Simulation summary

InGa2Al2SbAs4 (Cm) by SevenNet-l3i5 (machine-learned potential) => arithmetic mean of the Voigt and Reuss shear moduli 26.36 GPa, Hill-averaged Young's modulus 68.36 GPa, max. Γ phonon freq. (computed cell) 327.7 1/cm, alloy formation enthalpy from the Cm parent compounds InGa₂Al₂Sb₅ and InGa₂Al₂As₅ 12.27 meV per atom
CdHgSSe (P3m1) by DFT-LDA (remark: doubtful) => elastic stiffness coefficient c44 13.10 GPa, VRH Poisson's ratio 0.392, longitudinal acoustic velocity (polycrystalline average) 3.495 km/s, transverse sound velocity v_t of the polycrystalline aggregate 1.474 km/s, elastic-constant Debye temperature T_D 167.6 K
cubic ordered Al₀.₂₅Ga₀.₇₅Sb (P4̄3m), neutral interstitial lithium (Liᵢ), 32-atom cell, chemical potentials of the pure elements by optB88-vdW (remark: doubtful: it includes the strain energy of another functional's geometry) => E_f -0.01 eV
Hf₂SnSO₅, 2D sheet by DFT (PBEsol) => alloy formation energy referenced to the corresponding Hf₂SnS₆ and Hf₂SnO₆ sheets 47.69 meV per atom
rhombohedral Cd₂PI (R3m) by PET-MAD-S 1.6 (machine-learned potential) => arithmetic mean of the Voigt and Reuss shear moduli 10.56 GPa, Hill-averaged Young's modulus 28.01 GPa, elastic stiffness coefficient c11 63.20 GPa, elastic stiffness coefficient c12 30.75 GPa, elastic stiffness coefficient c13 9.68 GPa, elastic stiffness coefficient c33 34.69 GPa
TaWGe₂Si₂, slab cut parallel to the (100) plane, ~8 Å thick, indexed on the ordered crystal's axes by r2SCAN+SOC => D(E) averaged from about 0.2 eV below to about 0.2 eV above E_F 0.598 states/eV per atom
TaNbP2 (P-6m2) by DFT (PBEsol) => calculated E_gap 0.00 eV
orthorhombic ordered Ta₀.₅Nb₀.₅N (Imm2) by PET-MAD-S 1.6 (machine-learned potential) (remark: without LO-TO splitting) => highest Γ-point phonon frequency 570 1/cm
orthorhombic W₂CoB₂(100) surface (Immm), 9.5 Å thick film by DFT (PBE) => D(E) averaged from about 0.2 eV below to about 0.2 eV above E_F 0.465 states/eV per atom
AuCuSn2 (P-3m1), (11-20) surface, 6.5 Å film by DFT (PBE) => workfunction 4.32 eV
tetragonal La₂Sb(100) surface (I4/mmm), 4.7 Å thick film by DFT (PBE) => mean nearest-neighbor separation 3.225 Å, distance between the top and bottom atomic planes of the slab 3.237 Å, shortest interatomic distance 3.190 Å
orthorhombic KNaTe(001) surface (Pnma), 4.7 Å thick film by DFT (PBEsol) => E_vac − E_VBM 3.22 eV
cubic TiAg₃(111) surface (Pm3̄m), 7.1 Å thick film by DFT-LDA => workfunction 4.34 eV
VSi₂ (vanadium disilicide), slab cut parallel to the (0001) plane, thickness: approx. 11 Å by DFT-LDA (remark: doubtful) => D(E) averaged from about 0.2 eV below to about 0.2 eV above E_F 0.897 states/eV per atom
Ge2CO2 (I-4m2), neutral Ge vacancy, 25-atom cell by DFT-LDA => calculated max. energy gap near E_F 1.460 eV, calculated E_LUMO − E_HOMO 0.000 eV
trigonal ordered W₀.₅Mo₀.₅Al₅ (P312), gallium dopant on an aluminum site (GaAl) (site 5 of 5), on 1 of 30 sublattice sites by SevenNet-0 (machine-learned potential) => substitution energy 0.22 eV
cubic K₂MgZnF₆ (Fm3̄m) by DFT (PBEsol) => static ε_r 8.2
monoclinic W₃Ge₂Si₄ (C2/m) by PET-MAD-S 1.6 (machine-learned potential) => ΔE_f -0.14 eV atom⁻¹
trigonal Sn₃S₅Se (P3m1), tellurium dopant on a sulfur site (TeS) (site 1 of 5), on 1 of 20 sublattice sites by PBE+D3(BJ) => substitution energy 0.89 eV
Pb2SeTe (R-3m), (11-20) surface, 8.8 Å film by BLYP => electron affinity χ 3.35 eV
orthorhombic ordered AlP₀.₅As₀.₅(100) surface (Pmn2₁), 3.9 Å thick film by DFT (PBEsol) => mean nearest-neighbor separation 2.332 Å, distance between the top and bottom atomic planes of the slab 2.564 Å, shortest interatomic distance 2.297 Å
3R-molybdenum(IV) telluride (R3m), 2D sheet, 4 ML by rVV10 => energy of cleavage 0.46 J m⁻²
orthorhombic ZrVP(100) surface (Pnma), 13.1 Å thick film by revPBE (remark: doubtful: it includes the strain energy of another functional's geometry) => surface energy σ 2.27 J m⁻²
hexagonal WMoS₂Se₂ (P6̄m2), antimony dopant on a selenium site (SbSe), on 1 of 8 sublattice sites by SevenNet-l3i5+D3(BJ) (machine-learned potential) => substitution energy 1.46 eV